DFT results

| Crystal | Space group | System | Theory | Remark | Total spin population on the Hf atoms [electrons] | Total spin population on the O atoms [electrons] | Total spin population on the Ta atoms [electrons] | Total spin population on the Y atoms [electrons] |
|---|---|---|---|---|---|---|---|---|
| HfO₂ | No. 29 | complex formed by a tantalum atom occupying a hafnium lattice site and an yttrium atom occupying a hafnium lattice site, defect charge -1, electron spin 1/2, point symmetry ~C1 | PBEsol on HSE06 geometries | the electron may be partly the host's own | 0.13 | 0.27 | 0.60 | 0.00 |